Simulation summary

orthorhombic Mg<sub>5</sub>OSe<sub>4</sub> (Immm); TASK; m<sub>e</sub>*: 0.29 m_e
Rb2TiClBr5 (I4mm); rSCAN (remark: doubtful); m<sub>e</sub>*: 2.23 m_e
LiVPtHg (F-43m); DFT-PBEsol; m<sub>e</sub>*: 0.47 m_e
rhombohedral In<sub>6</sub>WO<sub>12</sub> (R-3), +5.4% shear strain between [1-100] and [0001]; mBJ (remark: doubtful: the k-points may have missed a band edge, or a crossing of bands); m<sub>e</sub>*: 0.39 m_e